Computed values

Compound  Space group  System  Functional  net magnetization [Bohr magnetons per atom]  lab value
TiFe2Al  P4/mmm  -  PBEsol+SOC  0.17  TiFe2Al (phase not stated): saturation moment per atom = 0.0275 μB (4.2 K)
VSn₄Te₁₀  P-3m1  -  LDA  0.12  -
Cr₂HfTaC₂N₂  C2/m  -  HSE12s  0.63  -
BaIrSiO6  P312  +6.75% shear strain between [0001] and [11-20]  v2-sregTM  0.30  -